Computed values

## CH2OH adsorbed on Rh(211) with an Cl precoverage of 5.6 nm⁻², periodic surface cell of 1.07 square nanometres
rev-vdW-DF2 results
shortest C–Rh bond length between adsorbate and surface: 2.08 angstrom
shortest O–Rh bond length between adsorbate and surface: 2.20 angstrom
intra-adsorbate C–H bond length: 1.10 angstrom
intra-adsorbate C–O bond length: 1.44 angstrom
intra-adsorbate O–H bond length: 1.00 angstrom